Simulation summary

Task: estimate the PET-OMAD-S (machine-learned potential) result for Ga2Mg5Sr [Immm, #71].
Answer: Hill shear modulus 24.22 GPa, VRH Young's modulus 59.67 GPa, Poisson's ratio ν_H in the Hill approximation 0.232, longitudinal acoustic velocity (polycrystalline average) 4.758 km/s, transverse wave speed c_T in a polycrystalline solid 2.811 km/s and θ_D from the mean sound velocity 323.2 K

Task: estimate the WC result for VRh [Cmmm] (-3% biaxial strain in the (001) plane).
Answer: DOS within ~0.2 eV of E_F 0.772 states/eV per atom and ⟨v_F⟩ 2.578 10⁵ m/s

Task: estimate the rMGGAC result for Pb6S2SeTe3 [C2/m, #12] ((001) plane strained biaxially by +1.5%).
Answer: threshold energy for strong absorption (10 per micrometer) 1.862 eV, reflectance (589 nm) 47.46 %, extinction coefficient at 589 nm 0.936, n at 193 nm 0.979 and extinction coefficient at 193 nm 1.559

Q: What does r²SCAN give for As2CSc4 [I4/mmm, #139]?
A: The average volume per atom is 18.7 Å3/atom.

Q: What does PBEsol give for Ag6InSb [I4/mmm, #139]?
A: The K_0 is 96 GPa.

Task: estimate the HSE06 result for O6Sc2SnZn [R3, #146] (using the ZnIn2SnO6 cell parameters).
Answer: calculated E_g (direct) 4.663 eV and median of the optical transition energies 9.968 eV

Task: estimate the PBEsol result for Cl4FePd [I-4, #82] (90° spiral spin structure).
Answer: largest single-site spin moment (m_max) 3.426 Bohr magnetons and energy relative to the FM-initialized state 28.32 meV per Fe atom

Q: What does PBEsol give for TiCu2 [Cmcm]?
A: The DOS within ~0.2 eV of E_F is 0.550 states/eV per atom.